Simulation summary

[r²SCAN+rVV10] 2H-MoSe₂ (space group P6₃/mmc), substitutional Ir impurity at the Mo site (remark: this charge state isn't settled): Q_Bader(Ir), q = +2 = 0.05 e, Q_Bader(Ir), q = -2 = -0.01 e
[r2SCAN] Aurivillius-phase SrBi₂Ta₂O₉ (space group Cmc2₁), substitutional Ir impurity at the Ta site: Q_Bader(Ir), q = +4 = 2.51 e, Q_Bader(Ir), q = +3 = 2.48 e, Q_Bader(Ir), q = +2 = 2.41 e, Q_Bader(Ir), q = +1 = 2.30 e, Q_Bader(Ir), q = 0 = 2.11 e, Q_Bader(Ir), q = -1 = 1.87 e